Computed values

Compound & Space group & Case & Theory & Remark & Total spin magnetic moment of the cell [μ_B] & Maximum site-projected spin moment [μ_B] \\
\hline
B1 calcia & - & Pt$_{\mathrm{Ca}}$ defect, 1 of 16 replaced & r2SCAN meta-GGA & - & 2 & 1.292 \\
zinc aluminate spinel & - & Rh$_{\mathrm{Zn}}$ defect, 1 of 8 replaced & DFT-LDA & - & 3 & 2.179 \\
sodium niobium oxide (NaNbO$_3$) & R3c & Cd$_{\mathrm{Na}}$ defect, 1 of 8 replaced & DFT-LDA & doubtful & 0.006 & 0.001 \\
zincblende cadmium(II) telluride & F$\bar{4}$3m & Nb$_{\mathrm{Cd}}$ defect, 25% Nb doping & MS2 & - & 2.93 & 1.712 \\
KAg$_2$AlF$_6$ & R$\bar{3}$ & Pb$_{\mathrm{Al}}$ defect, 1 of 4 replaced & r2SCAN meta-GGA & - & 1 & 0.164 \\
Mg2C & Fm-3m & Y substituting for Mg, 1 in 32 & r2SCAN meta-GGA & doubtful: the moment doesn't fit the electron count, so bands are partly filled on this k-mesh & 0.778 & 0.024 \\
ordered Sc$_{0.4}$In$_{0.2}$Ga$_{0.4}$N & R$\bar{3}$m & neutral V$_{\mathrm{Sc}}$ defect, calculated in a cell of 40 atoms & OFR2 & doubtful: the moment doesn't fit the electron count, so bands are partly filled on this k-mesh & 1.935 & 0.164 \\
MgCd$_3$Zn$_2$O$_6$ & Cm & Mn$_{\mathrm{Zn}}$ defect (site 1 of 2), 1 of 4 replaced & N12 & doubtful: the moment doesn't fit the electron count, so bands are partly filled on this k-mesh & 4.897 & 4.182 \\